Within PBEsol, BaLa2Ru in R3m is found to have an atomic volume of 36.3 Å^3/atom.

AgCoB in P4/nmm (on the lattice of MgCoB) was studied in r2SCAN, where its out-of-plane (c-axis) ρλ product equals 10.87 10⁻¹⁶ Ω m².

Cu1 Zn6 Zr2 in P6/mmm, #191 was studied in PET-OMAD-S (machine-learned potential), where its E_f equals -0.17 eV/atom.

Cd1 Mg1 Te6 Zn4 in P3m1, #156 was studied in PBEsol, where its CBM effective mass equals 0.09 m₀.

Within MACE-MPA-0 (machine-learned potential), LaPtGe2Si in I4mm (remark: without LO-TO splitting) is found to have a maximum zone-center phonon frequency (no LO-TO splitting) of 322 cm^-1.

Within PET-MAD-S 1.6 (machine-learned potential), BaLaZn2Sb2 in P-3m1 (remark: without LO-TO splitting) is found to have a maximum zone-center phonon frequency (no LO-TO splitting) of 171 cm^-1.

Within HSE06, FrGaO2 in I-42d (-1.2% biaxial strain in the (001) plane) is found to have a computed VBM–CBM gap of 4.57 eV.

Mn1 S2 Sc2 Se2 in P1, #1 was studied in PBEsol, where its polycrystalline shear modulus in the Voigt-Reuss-Hill approximation equals 7.60 GPa, its E_VRH equals 20.70 GPa, its largest local magnetic moment (spin contribution) equals 4.014 μ_B, its isotropic Poisson ratio (VRH) equals 0.362, its longitudinal wave velocity of the polycrystalline aggregate equals 3.210 km s⁻¹ and its S-wave velocity of the polycrystalline material equals 1.492 km s⁻¹.